First-principles data

| Crystal | Space group | System | Method | Remark | Density of states within about 0.2 eV of the Fermi energy [states/eV per atom] |
|---|---|---|---|---|---|
| tetragonal Cu1 O2 Sn1 | P4mm, no. 99 | two-dimensional crystal, 2L | LDA | doubtful | 0.410 |
| (1 0 0)-oriented tetragonal Ga2 Ta3 surface | P4/mbm, no. 127 | 10.3 Å thick film | PBE | - | 0.665 |
| (1 0 0)-oriented orthorhombic C3 Ge1 surface | Imm2, no. 44 | 7.1 Å thick film | PBE | - | 0.129 |
| (0 0 1)-oriented orthorhombic La1 Ni1 Si2 surface | Cmcm, no. 63 | 8.2 Å thick film | r2SCAN | - | 0.543 |